RhCo in P-6m2 ((0001) plane strained biaxially by -2%) was studied in LDA, where its net magnetic moment μ equals 0.90 μB/atom.
Within TPSS, SiSn in Fm-3m (remark: doubtful) is found to have an average DOS within approximately ±0.2 eV of the Fermi level of 0.514 states/eV per atom.
Within SCAN, Ru3Ir in P-3m1 ((11-20) plane strained biaxially by -2%) is found to have a theoretical VBM–CBM gap of 0.00 eV.
Within GGA-PBE, AlGa3O6 in R3 is found to have a lowest optical phonon frequency at Γ (imaginary shown as negative) of 156.3 cm⁻¹, a mean electronic dielectric constant ε_∞ of 4.127, a mean long-wavelength refractive index of 2.031 and a refractive index difference n_e − n_o of -0.026.
Within SevenNet-0 (machine-learned potential), HfZrGe2 in P4/mmm is found to have a formation energy of -0.67 eV atom⁻¹.
WMo3O12 in Pm ((001) plane strained biaxially by -1.5%) was studied in GGA-PBE, where its CBM effective mass equals 0.71 m_0.
SnAl2GeO6 in R3 ((0001) plane strained biaxially by +1.2%) was studied in WC (remark: doubtful: it includes the strain energy of another functional's geometry), where its E(ε) − E(0) equals 2.546 meV/atom.
A two-dimensional structure of NbSe2 (biaxial in-plane strain ε = +2.4%) was studied in RPBE, where its E_vac − E_F equals 5.51 eV.